With r2SCAN with HSE06 band edges, we obtain for the Rh_Li defect in ferroelectric LN (R3c, no. 161) (remark: less sure for a partly filled d or f shell; an unsure finite-size correction; the host's gap is unsure) a charge-state transition level (5+/4+) referenced to the VBM of 1.01 eV and a charge-state transition level (5+/4+) under the CBM of 4.02 eV.